Simulation summary

With DFT-HSE06, we obtain for v_N⁰ in Ca2NCl [P63/mmc, hexagonal] (32-atom supercell) a calculated widest gap near the Fermi level of 1.872 eV and a calculated gap between filled and empty levels of 0.000 eV.
Calculations on a neutral Cl vacancy in Cs4Cl3Br [Pm-3m] (32-atom cell) with DFT-PBEsol yield a calculated widest gap near the Fermi level of 3.911 eV and a calculated gap between filled and empty levels of 0.077 eV.
With DFT-HSE06, we obtain for As_Al in sodalite-type Ca4Al6O13 (16.7% As-doped) a calculated widest gap near the Fermi level of 4.707 eV and a calculated gap between filled and empty levels of 4.707 eV.
Calculations on v_Ga⁰ (site 2 of 2) in LiAgGa2S4 [I-4, tetragonal] (32-atom supercell) with DFT-HSE06 (remark: doubtful: the run may have ended in a false, metastable or unconverged electronic or spin state) yield a calculated widest gap near the Fermi level of 2.714 eV, a calculated gap between filled and empty levels of 0.000 eV, a net spin moment of the cell of 1 μB and a largest spin moment on one atom of 0.113 μB.